formula  space group  system  method  result
Zr$_3$CN  No. 148  -  r2SCAN meta-GGA  density of states within about 0.2 eV of the Fermi level 0.696 states/eV per atom
SbVTe4  -  sheet, +3% uniaxial strain in its plane, at right angles to a shortest lattice vector, other dimensions held  GGA-PBEsol  density of states within about 0.2 eV of the Fermi level 0.531 states/eV per atom; spin polarisation near the Fermi level 36.94 %; largest spin moment on one atom 1.184 μB
Ag$_2$Ga$_2$Se$_3$Te  No. 156  -  RPBE+D3  density of states within about 0.2 eV of the Fermi level 0.349 states/eV per atom
intermetallic MoRu  No. 166  -  GGA-PBE  density of states within about 0.2 eV of the Fermi level 1.031 states/eV per atom; mean Fermi velocity 5.451 10⁵ m/s